Formula  System  Method  Remark  ΔE_seg for the most stable segregation site, bulk Rh substitutional reference (negative = attractive) [eV]
Sn impurity at the Σ7 (321)[-111] symmetric tilt grain boundary of face-centered cubic Rh  A = 0.81 nm² per solute  RPBE  the same calculation in r2SCAN missed its lab check  -0.30